- Rh3Cu3Ni2 (space group Amm2): rMS-RPBEl (remark: doubtful: it includes the strain energy of another functional's geometry) formation energy 0.12 eV/atom
- Ca5Pd4Ag (110) surface (space group P4/mmm), slab thickness = 9.9 Å: DFT-HSE06 calculated band gap 0.00 eV
- Cs3IrO4 (space group I4/mmm), Rh replacing Ir (Rh_Ir), substituted fraction x = 1/4: DFT-PBEsol net spin moment of the cell 8 μB, largest spin moment on one atom 0.950 μB
- MoWMnAl (space group F-43m): DFT-HSE06 calculated band gap 0.00 eV
- Ca4Mg5Sc (space group P4/mmm): DFT-r2SCAN volume 29.5 Å³/atom
- NbSn2S6 (space group C2/m), nanosheet, 1 monolayer: PET-MAD-S 1.6 (machine-learned potential) (remark: doubtful: it includes the strain energy of another functional's geometry) formation energy -0.68 eV/atom
- Cd7ZnS8 (space group Amm2), In substituting for Cd (site 2 of 5), 1 in 14: r2SCAN+SOC (remark: doubtful: it includes the strain energy of another functional's geometry) substitution energy 0.99 eV
- Th3N4 (space group R-3m), Y replacing Th (Y_Th) (4-fold site), substituted fraction x = 1/21: DFT-r2SCAN lattice constant a 3.859 Å, lattice constant c 27.48 Å, mean distance from the doped site to its 4 nearest neighbours 2.298 Å, change in volume per atom -0.667 %
- InHS (space group P-1), neutral Li interstitial defect (Li_i), 24-atom supercell, referenced to the pure elements: vdW-DF-cx (remark: doubtful: it includes the strain energy of another functional's geometry) formation energy -0.72 eV
- TaRu2In (110) surface (space group Fm-3m), slab thickness = 6.7 Å: DFT-r2SCAN work function 4.43 eV
- RbSnCl3 (space group P21/m), (100) surface, 22.0 Å film: PBEsol+D3 (remark: doubtful: it includes the strain energy of another functional's geometry) surface energy 0.28 J/m2
- RbSb (001) surface (space group P2_12_12_1), slab thickness = 12.7 Å: DFT-PBEsol ionization potential 2.29 eV
- ZnIn4Ga5 (space group P1): DFT-HSE06 density of states within about 0.4 eV of the Fermi level 0.354 states/eV per atom
- Ta2NiPtSi2 (space group P-4m2): PET-OMat-S (machine-learned potential) volume 16.5 Å³/atom
- Mo4S5SeTe2 (space group Pm): HSE06+D3(BJ) calculated widest gap near the Fermi level 0.831 eV, calculated gap between filled and empty levels 0.831 eV
- AuAlS2 (001) surface (space group C2/c), slab thickness = 5.8 Å: mTASK ionization potential 6.11 eV